Simulation summary

With transition-state theory on HSE06-D3(BJ)//r²SCAN+rVV10, we obtain for the reaction [C2HN3]H* + RuO4 → [C2HN3]ORuO2(OH)* at a full inhibitor layer of 1,2,4-triazole (bound by triazole + OH* → C2H2N3* + H2O; 3.4 per nm²) on non-crystalline SiO2 with 4.1 surface OH groups per square nanometer (1.45 nm² cell, gas at 10 Pa) (remark: not checked against measurements; one patch of a glass that a learned potential made; the slab has a lower form; with estimated vibrations) an activation energy for reaction out of the adsorbed state from the Arrhenius equation at 250 °C of 1.06 eV, a log10 of the rate constant from the adsorbed state in s⁻¹ at 250 °C of 1.4, a log10 of the rate constant of the reverse reaction in s⁻¹ at 250 °C of -16.0 and a log10 of the reactive uptake coefficient at 250 °C of -10.2.